First-principles data

Calculations on Na2NiF4 in Pbca with r2SCAN+U yield a nearest neighbours (Ni–F) of 1.98 Å and a nearest neighbours (Na–F) of 2.21 Å.
With r2SCAN + SOC, we obtain for K3Co(CN)6 in P2_1/c a valence spin splitting of 0.00 meV, a valence spin splitting coefficient α of 0.00 eV Å, a conduction spin splitting of 0.00 meV and a conduction spin splitting coefficient α of 0.00 eV Å.
With r²SCAN, we obtain for TiIr2 in Cmmm an elastic constant (C11) of 443 GPa, an elastic constant (C12) of 207 GPa, an elastic constant (C13) of 223 GPa, an elastic constant (C22) of 440 GPa, an elastic constant (C23) of 207 GPa and an elastic constant (C33) of 431 GPa.
Calculations on the 193Ir Mössbauer spectrum of Ti6IrP2 in P-62m with r²SCAN yield an isomer shift against Ir metal (Ir) of 3.15 mm/s.
With r²SCAN, we obtain for monoclinic TmO(OH) an electron effective mass of 0.45 electron masses.
With r2SCAN+rVV10, we obtain for HgNpSnCl6 in P312 a formation energy of -1.52 eV per atom.
With r2SCAN+rVV10, we obtain for CeSeBr in P2_1/c an other spins edge below the valence band top of 1.15 eV and an other spins edge above the conduction band bottom of 0.68 eV.
Calculations on Sr2Cu2S3 in C2/m with r²SCAN yield a bulk modulus of 40 GPa.
With r²SCAN, we obtain for Sr2PtIn6 in P-3m1 a plasma frequency of 4.41 eV, a rms Fermi velocity of 6.50 ×10⁵ m/s, a resistivity times mean free path of 17.4 ×10⁻¹⁶ Ω m², a lowest plasma frequency of 4.30 eV, a highest plasma frequency of 4.47 eV and a resistivity times mean free path along best axis of 16.7 ×10⁻¹⁶ Ω m².
With r²SCAN, we obtain for Sr2Ca3Ga4 in P2_1/c an elastic constant (C46) of -1.8 GPa.
Calculations on La2Pt3ZnP4 in P-4m2 with r²SCAN yield a states at Fermi level with spin-orbit coupling of 0.20 per eV per atom and a cohesive energy with spin-orbit coupling of 4.87 eV/atom.
Calculations on Cu5Ag in Pmmm with r²SCAN yield an electrons per atom (filled shells, Cu 3d) of 9.8, a band centre from the Fermi level (filled shells, Cu 3d) of -2.89 eV, an electrons per atom (filled shells, Ag 4d) of 9.8 and a band centre from the Fermi level (filled shells, Ag 4d) of -5.26 eV.